We ran r²SCAN on a Zn atom (bonded to 4 O at 1.89 to 2.09 Å) in amorphous indium zinc oxide with an atomic In:Zn ratio of 1:1 (defect-free, quenched sample 7) (remark: such values missed their lab check; a learned potential made the glass) and found that its zinc-67 quadrupolar coupling C_Q is 28.0 MHz and its EFG asymmetry parameter η is 0.78. When a defect pair of N at an interstitial site and an Al vacancy in Al3V (space group I4/mmm) (vacancy on the 4d Al site, D022 structure) is calculated with PBEsol + defect scattering theory (remark: not checked against measurements; only the initial slope, as a whole at.% may add far less), the average residual resistivity per at.% over crystal directions, dilute limit is 132 μΩ cm per at.%. When an O vacancy near the interface of amorphous Al2O3 on monolayer WSe2 (2.5 Å into the amorphous Al2O3 from interface 2, at a site bonded to 3 Al, Fermi level at the VBM of monolayer WSe2, against O2 molecules) is calculated with r2SCAN+rVV10 (remark: one site in one model; not checked against measurements), the defect formation energy in charge state +1 is 6.56 eV and the defect formation energy in charge state 0 is 6.37 eV. When a 6-atom Co cluster on bare α-MoO3(010) (lowest form found, unreacted with the surface) is calculated with HSE06+D3(BJ)//r2SCAN+rVV10 (remark: the same calculation in r2SCAN+rVV10 missed its lab check; an atom lies within the surface; the program warned about an electronic state; the flat form isn't level), the Eb = (E_slab + n E_atom − E_cluster/slab)/n is 2.81 eV and the ΔE of fission into supported clusters of size 4 and 2 is -1.02 eV. When Si-site Ga in CoSi2 (space group Fm-3m) is calculated with r²SCAN (remark: not checked against measurements), the Ga impurity formation energy, referenced to bulk Ga and bulk Si is 0.76 eV. We ran PBEsol at r2SCAN's lattice on a defect pair of Si-site B and O at an interstitial site in 4H-CSi (4H polytype, charge 0, C1 but nearly Cs symmetry) and found that its oxygen–boron bond distance in the defect center is 1.391 Å. When a wurtzite-type Zn0.67Mg0.33O(0001) capacitor with Zr-terminated ZrN(111) electrodes at zero bias (8 cation planes thick, ordered alloy with zigzag chains of the rarer cation, rock-salt ZrN strained to fit the film, single domain) is calculated with PBEsol with a finer k-mesh on r2SCAN+rVV10 geometries (remark: the same calculation in r2SCAN+rVV10 missed its lab check; an interface reacted; carriers spilled into the film in r2SCAN+rVV10, so barriers and fields reflect a pinned band edge, not the interface; includes any change in the interface's bonding), the ΔφBn on switching P from pointing toward the electrode to pointing away from it is 0.64 eV. When Al at the (210)[001] Σ5 STGB of bcc W (substituting for W, 1.11 solute atoms per nm²) is calculated with PBEsol + Landauer transport (remark: the same calculation in r2SCAN missed its lab check on pure metals' clean boundaries; may not be converged), the increase in resistance-area product over the clean boundary is 0.11 fΩ m², the resistance-area product is 1.45 fΩ m², the mean probability of electron backscattering at the interface is 57.5 % and the Landauer conductance per unit area is 0.3975 ×10¹⁵ S/m².